Pt5Ni3 (space group P4/mmm) by vdW-DF-C09 -> density of states within about 0.4 eV of the Fermi level 1.493 states/eV per atom, spin polarisation near the Fermi level -30.63 %, largest spin moment on one atom 0.757 μB
Mn3NiP4 (space group Pm) by DFT (PBEsol) -> density of states within about 0.4 eV of the Fermi level 0.533 states/eV per atom
H2I3 (space group Fdd2), point defect Te(I) (site 1 of 2), 1 out of 18 by rVV10 (remark: doubtful) -> density of states within about 0.4 eV of the Fermi level 0.237 states/eV per atom
CoNiAl2 (space group P4/mmm) by rVV10 -> density of states within about 0.4 eV of the Fermi level 0.488 states/eV per atom, spin polarisation near the Fermi level 13.57 %, largest spin moment on one atom 0.544 μB, magnetocrystalline anisotropy (positive for an easy axis) -0.001 meV/atom, magnetocrystalline anisotropy per volume (positive for an easy axis) -0.007 MJ/m³, orbital moment of the most magnetic element 0.017 μB
Au7AgIn6Sn2 (space group Pmm2) by r2SCAN meta-GGA -> density of states within about 0.4 eV of the Fermi level 0.314 states/eV per atom
dihafnium silicide (space group I4/mcm), point defect Nb(Hf), Nb doping level: 25% by DFT-LDA -> density of states within about 0.4 eV of the Fermi level 0.440 states/eV per atom
Ba6MgPbO2 (space group Fm-3m) by mBEEF -> density of states within about 0.4 eV of the Fermi level 0.656 states/eV per atom
PtAg3 (space group Pm-3m), point defect Cu(Ag), 1 out of 24 by HSE06 hybrid DFT -> density of states within about 0.4 eV of the Fermi level 0.232 states/eV per atom